Calculated properties

Calculations on HfCl4 adsorbed on a full inhibitor layer of pyridine (bound by pyridine → C5H4N* + ½ H2; 4.7 per nm²), less one molecule per cell, on bare W(110) surface (1.48 nm² surface unit cell) with transition-state theory on r²SCAN+rVV10 (remark: not checked against measurements; the inhibitors move aside, over an unknown barrier; with estimated vibrations) yield an activation energy for molecular desorption from the Arrhenius equation at 250 °C of 2.96 eV, a log10(A_des / s⁻¹) for molecular desorption at 250 °C of 18.3, a log10 of the molecular desorption rate constant in s⁻¹ at 150 °C of -16.9, a log10 of the molecular desorption rate constant in s⁻¹ at 250 °C of -10.2 and a log10 of the molecular desorption rate constant in s⁻¹ at 350 °C of -5.6. With transition-state theory on r²SCAN+rVV10, we obtain for (dimethylamino)dimethyl(octyl)silane adsorbed on bare Cu(111) (1.48 nm² cell) (remark: crowded by its periodic images) an activation energy for molecular desorption from the Arrhenius equation at 250 °C of 1.81 eV, a log10(A_des / s⁻¹) for molecular desorption at 250 °C of 20.7, a log10 of the molecular desorption rate constant in s⁻¹ at 150 °C of -1.0, a log10 of the molecular desorption rate constant in s⁻¹ at 250 °C of 3.2, a log10 of the molecular desorption rate constant in s⁻¹ at 350 °C of 6.0 and a log10 of the molecular desorption rate constant in s⁻¹ at 450 °C of 8.0. Calculations on (dimethylamino)trimethylsilane adsorbed on dried amorphous SiO2, with strained, exposed Si and 1.4 free OH per nm² (1.45 nm² cell) with transition-state theory on optB88-vdW//r²SCAN+rVV10 (remark: not checked against measurements; one patch of a glass that a learned potential made; the slab has a lower form) yield an activation energy for molecular desorption from the Arrhenius equation at 250 °C of 1.79 eV, a log10 of the molecular desorption rate constant in s⁻¹ at 150 °C of -1.4, a log10 of the molecular desorption rate constant in s⁻¹ at 250 °C of 2.7, a log10 of the molecular desorption rate constant in s⁻¹ at 350 °C of 5.4 and a log10 of the molecular desorption rate constant in s⁻¹ at 450 °C of 7.4. With transition-state theory on r²SCAN+rVV10, we obtain for tricarbonyl(trimethylenemethane)ruthenium adsorbed on a full inhibitor layer of pyridine (bound by pyridine → pyridine*; 2.5 per nm²) on bare Ru(0001) surface (1.57 nm² surface unit cell) (remark: not checked against measurements; with estimated vibrations) an activation energy for molecular desorption from the Arrhenius equation at 250 °C of 0.56 eV, a log10(A_des / s⁻¹) for molecular desorption at 250 °C of 17.6, a log10 of the molecular desorption rate constant in s⁻¹ at 150 °C of 10.8, a log10 of the molecular desorption rate constant in s⁻¹ at 250 °C of 12.1 and a log10 of the molecular desorption rate constant in s⁻¹ at 350 °C of 13.0. With transition-state theory on HSE06-D3(BJ)//r²SCAN+rVV10, we obtain for HfI4 adsorbed on a full inhibitor layer of acetylacetone (enol) (bound by Hacac + NH2* → C5H7O2* + NH3; 3.4 per nm²), less one molecule per cell, on a-Si3N4 slab terminated by NH2 (4.3 nm⁻²) and NH (4.3 nm⁻²) (1.16 nm² surface unit cell) (remark: not checked against measurements; one patch of a glass that a learned potential made; the slab has a lower form; with estimated vibrations) an activation energy for molecular desorption from the Arrhenius equation at 250 °C of 1.74 eV, a log10 of the molecular desorption rate constant in s⁻¹ at 150 °C of -2.5, a log10 of the molecular desorption rate constant in s⁻¹ at 250 °C of 1.5 and a log10 of the molecular desorption rate constant in s⁻¹ at 350 °C of 4.2. With transition-state theory on r²SCAN+rVV10, we obtain for MoOF4 adsorbed on amorphous Al2O3 with 7.2 OH per nm² (1.11 nm² cell) (remark: not checked against measurements; one patch of a glass that a learned potential made; the reference surface relaxed to a lower form; the slab has a lower form) an activation energy for molecular desorption from the Arrhenius equation at 250 °C of 1.99 eV, a log10(A_des / s⁻¹) for molecular desorption at 250 °C of 17.5, a log10 of the molecular desorption rate constant in s⁻¹ at 150 °C of -6.2, a log10 of the molecular desorption rate constant in s⁻¹ at 250 °C of -1.6, a log10 of the molecular desorption rate constant in s⁻¹ at 350 °C of 1.4 and a log10 of the molecular desorption rate constant in s⁻¹ at 450 °C of 3.6. Calculations on (cyclopentadienyl)tris(dimethylamido)hafnium adsorbed on a full inhibitor layer of methanethiol (bound by MeSH + OH* → CH3S* + H2O; 3.3 per nm²) on a-HfO2 with a surface OH coverage of 6.7 per nm² (1.19 nm² surface unit cell) with transition-state theory on HSE06-D3(BJ)//r²SCAN+rVV10 (remark: not checked against measurements; one patch of a glass that a learned potential made; with estimated vibrations) yield an activation energy for molecular desorption from the Arrhenius equation at 250 °C of 1.11 eV, a log10 of the molecular desorption rate constant in s⁻¹ at 150 °C of 5.9, a log10 of the molecular desorption rate constant in s⁻¹ at 250 °C of 8.5 and a log10 of the molecular desorption rate constant in s⁻¹ at 350 °C of 10.1. With transition-state theory on optB88-vdW//r²SCAN+rVV10, we obtain for bis(cyclopentadienyl)dihydridomolybdenum adsorbed on a full inhibitor layer of bis(dimethylamino)dimethylsilane (bound by SiMe2(NMe2)2 → SiC4H12N* + C2H6N*; 1.1 per nm²) on TiN(100) (clean surface) (1.78 nm² surface unit cell) (remark: not checked against measurements; its electronic state is in doubt; with estimated vibrations) an activation energy for molecular desorption from the Arrhenius equation at 250 °C of 0.70 eV, a log10 of the molecular desorption rate constant in s⁻¹ at 150 °C of 8.7, a log10 of the molecular desorption rate constant in s⁻¹ at 250 °C of 10.3 and a log10 of the molecular desorption rate constant in s⁻¹ at 350 °C of 11.3.